First-principles data

Formula & Space group & Functional & Result \\
\hline
SrCa2LaAg4 & R-3m & r2SCAN & ε$_{1}$ at 633 nm 0.19; ε″(633 nm) 9.4 \\
tetragonal MnNi$_{5}$Sb & P4/mmm & r2SCAN & 5p orbital population per Sb atom (occupied states) 3.6; normalized first moment of the occupied Sb 5p projected density of states about E$_{F}$ -4.27 eV \\
C6H8N2O4 & P21/c & r2SCAN+rVV10 & electron DOS effective mass 11 mₑ; N$_{c}$ at 300 K 8.7e+20 cm^-3; E$_{CB2}$ − E$_{CB1}$ 0.00 eV; hole effective mass 5.2 mₑ; density of states effective mass of holes 5.4 mₑ; N$_{V}$ (300 K) 3.2e+20 cm^-3 \\
rhombohedral Ba$_{6}$Ca$_{6}$Mg(CO$_{3}$)$_{13}$ & R3 & r2SCAN & theoretical E$_{g}$ 5.36 eV \\
tetragonal Sc$_{5}$Cu$_{4}$Zn & P4/mmm & r2SCAN & 3d orbital population per Sc atom (occupied states) 2.0; normalized first moment of the occupied Sc 3d projected density of states about E$_{F}$ -1.85 eV; 3d orbital population per Cu atom (occupied states) 9.7; normalized first moment of the occupied Cu 3d projected density of states about E$_{F}$ -3.37 eV; 3d orbital population per Zn atom (occupied states) 9.9; normalized first moment of the occupied Zn 3d projected density of states about E$_{F}$ -7.26 eV \\
hexagonal Hf$_{6}$RhSe$_{2}$ & P$\bar{6}$2m & r2SCAN & orbital-resolved DOS at E$_{F}$ for Hf 5d (eV⁻¹ per Hf atom) 0.62; orbital-resolved DOS at E$_{F}$ for Rh 4d (eV⁻¹ per Rh atom) 0.27; orbital-resolved DOS at E$_{F}$ for Se 4p (eV⁻¹ per Se atom) 0.046 \\
orthorhombic Na$_{2}$BeGe$_{2}$O$_{6}$ & Fdd2 & r2SCAN & average Bader charge of Na 0.89 e; average Bader charge of Be 1.77 e; average Bader charge of Ge 2.47 e; average Bader charge of O -1.41 e \\
monoclinic Rb$_{2}$W$_{2}$O$_{7}$ & P2$_{1}$/c & r2SCAN & formation energy from the elements -2.39 eV/atom \\